{"compound": "Li2PdH4", "space_group": "#64", "method": "r²SCAN+rVV10", "theoretical Eg^dir [eV]": 1.33}